First-principles data

Compound  System  Functional  Remark  Nuclear quadrupole coupling constant C_Q of ¹⁷O [MHz]
amorphous InGaZnO4  O atom (bonded to 1 In, 1 Ga and 2 Zn; 3.24 Å from the defect) at an O vacancy (charge 0; the missing O was bonded to 1 In, 1 Ga and 2 Zn; nearest metals Ga at 1.7 Å, Zn at 1.8 Å, Zn at 2.3 Å, In at 2.4 Å and Zn at 3.2 Å)  LAK on r2SCAN geometries  such values missed their lab check; a learned potential made the glass; the sign means little, as η is near 1  1.25